Compound; Space group; System; Theory; Length of the most stretched Ta–Al bond at 0% shear strain [Å]; Length of the most stretched Ta–Al bond at 1.4% shear strain [Å]; Length of the most stretched Ta–Al bond at 3.5% shear strain [Å]; Length of the most stretched Ta–Al bond at 7% shear strain [Å]; Length of the most stretched Ta–Al bond at 10.5% shear strain [Å]; Length of the most stretched Ta–Al bond at 14% shear strain [Å]
TaAl3; I4/mmm; D022 structure, in shear on (110) along [1-11], other stresses relaxed; r²SCAN; 2.861; 2.879; 2.908; 2.962; 3.021; 3.087